{"formula": "TaSnSe₂", "sg": "P6₃/mmc", "case": "substitutional vanadium on the Ta site, 1 out of 8", "xc": "OFR2", "density of states within about 0.4 eV of the Fermi level [states/eV per atom]": 0.425}
{"formula": "LaPdNiSb2", "sg": "P4/nmm", "case": "neutral Sb-on-Pd antisite, 30-atom cell", "xc": "HISS", "density of states within about 0.4 eV of the Fermi level [states/eV per atom]": 0.307}
{"formula": "C15 UIr₂", "xc": "SOGGA", "density of states within about 0.4 eV of the Fermi level [states/eV per atom]": 1.730, "spin polarisation near the Fermi level [%]": 32.23, "largest spin moment on one atom [μB]": 1.054}
{"formula": "A15 Cr₃Ru", "xc": "r2SCAN-L", "density of states within about 0.4 eV of the Fermi level [states/eV per atom]": 1.321}
{"formula": "TaNb₂WS₈", "sg": "P6̄m2", "xc": "OFR2", "density of states within about 0.4 eV of the Fermi level [states/eV per atom]": 0.525}
{"formula": "TiMoAl₆", "sg": "P4/mmm", "case": "neutral Al antisite on the Mo site, 32-site supercell", "xc": "HSE12s", "density of states within about 0.4 eV of the Fermi level [states/eV per atom]": 0.247}
{"formula": "Hf₂Pt₉Ga", "sg": "P4/mmm", "xc": "DFT (r2SCAN)", "density of states within about 0.4 eV of the Fermi level [states/eV per atom]": 0.363}
{"formula": "Au2Zn2In", "sg": "I4/mmm", "case": "Ge substituting for In, 1 in 5", "xc": "WC", "density of states within about 0.4 eV of the Fermi level [states/eV per atom]": 0.296}